With PBEsol, we obtain for RbNaTeBr₆ (P312, No. 149) (remark: doubtful) a hole mass (harmonic mean over directions) of 5.534 m_e. Calculations on ordered Cd₀.₂Zn₀.₈Se₀.₄Te₀.₆ (010) (Cm, No. 8) (8.5 Å thick film) with PBEsol yield a surface energy of 0.33 J/m2. Calculations on Mg₄Ag₂Cu (R-3m, No. 166) with r²SCAN-L yield a density of states within about 0.4 eV of the Fermi level of 0.332 states/eV per atom. With HSE06, we obtain for TlAsSe₃ (100) (P2₁, No. 4) (14.3 Å thick film) (remark: doubtful: it includes the strain energy of another functional's geometry) a surface energy of 0.25 J/m2.